First-principles data

ScCrGe2 (Pbam, No. 55)
functional: r²SCAN
calculated bandgap: 0.00 eV

BaCa2Si2 (P2_1/m, No. 11)
functional: r²SCAN
reflectance at 450 nm: 48 %
reflectance at 550 nm: 47 %
reflectance at 633 nm: 42 %
reflectance at 650 nm: 42 %

Na2Ag2PaTe4 (C2/m, No. 12)
functional: r2SCAN+rVV10
effective mass of electrons at an angle of 15° to the crystallographic c axis: 1.2 mₑ
electron effective mass along the b axis: 5.4 mₑ
conduction-band effective mass 15° off the bc-plane normal: 6.9 mₑ

Nb10Sn3Ge3 (Fmm2, No. 42)
functional: r²SCAN
Nb-4d N(EF) per eV per Nb atom: 0.67
Sn-5s N(EF) per eV per Sn atom: 0.013
Sn-5p N(EF) per eV per Sn atom: 0.12
Ge-4s N(EF) per eV per Ge atom: 0.014
Ge-4p N(EF) per eV per Ge atom: 0.091